Computed values

crystal, space group, theory, remark, "electronic mean free path ℓ (300 K, phonon scattering only) [nm]", phonon-limited electrical resistivity at room temperature [μΩ cm]
L21 Cu2MnIn, -, "phonons alone in PBEsol, with the spins held in order, at 300 K", -, 13.4, 9.02
Mn2BiSb, Pmmn, "phonons alone in PBEsol, with the spins held in order, at 300 K", relaxed again to an a axis 6% shorter than its try's, 8.1, 19.29